Simulation summary

compound & space group & case & functional & result & expt. \\
\hline
Tm$_2$Rh$_3$Ge$_5$ & No. 15 & - & r²SCAN & E$_{form}$ -0.80 eV/atom & - \\
CoSn$_8$ & No. 189 & - & r²SCAN & DOS at E$_F$ 0.53 per eV per atom & - \\
Y$_4$PTe$_2$Se & No. 10 & - & r2SCAN+rVV10 & centroid of the occupied Te 5p PDOS (E$_F$ = 0) -4.10 eV; Se 4p orbital occupancy per atom 4.6; centroid of the occupied Se 4p PDOS (E$_F$ = 0) -5.19 eV & - \\
La$_2$Ni$_5$Si$_3$ & No. 72 & - & r²SCAN & Si 3p orbital occupancy per atom 3.0; centroid of the occupied Si 3p PDOS (E$_F$ = 0) -3.34 eV & - \\
C$_5$H$_8$N$_2$S & No. 63 & - & r2SCAN+rVV10 shifted to the HSE06 gap & refractive index along the a axis at 589 nm 1.84; index of refraction for b-polarized light (589 nm) 2.01; refractive index n$_c$ at 589 nm 1.61 & - \\
CoPdSn$_4$ & No. 123 & 119Sn Mössbauer parameters & r²SCAN & Sn IS vs. CaSnO$_3$ or SnO$_2$ 1.93 mm/s; Mössbauer quadrupole splitting of tin 0.59 mm/s; electric field gradient V$_{zz}$ at Sn -6.24 ×10²¹ V/m²; η$_Q$(Sn) 0.96 & - \\
Ir$_2$PdZn$_8$ & No. 71 & - & r²SCAN & real part of the dielectric function at 633 nm -4.3; optical dielectric constant (imaginary part, 633 nm) 18 & - \\
LaPO4 & Cmcm & - & r²SCAN & r²SCAN bandgap excluding SOC 5.43 eV & LaPO4 (P21/c): band gap = 8.7 eV \\
BiFe$_2$InO$_6$ & No. 146 & - & r2SCAN+U & first-order pressure coefficient of the electronic gap 8.6 meV/GPa; calculated slope of E$_g$ versus the natural logarithm of volume -1.31 eV; calculated direct-gap volume deformation potential a$_V$ -1.31 eV; normalized volume derivative of the magnetic moment, (V/M)(dM/dV) 0.15; bulk modulus B 152 GPa & - \\
Y$_2$RhPt$_3$Ga$_4$ & No. 115 & - & r²SCAN & CIE L* 78; a* value 1; b* 5; colour coordinate C* (CIELAB) 5 & - \\
RbNp$_2$Br$_7$ & No. 65 & - & HSE06 & calculated E$_g$ 3.41 eV & - \\
LiSr2ReN4 & P21/m & - & r²SCAN & Pugh's ratio B/G 1.84; speed of sound (longitudinal) 4.91 km/s; transverse sound velocity 2.76 km/s; average speed of sound 3.07 km/s; characteristic Debye temperature Θ 371 K; minimum lattice thermal conductivity 0.96 W/mK & - \\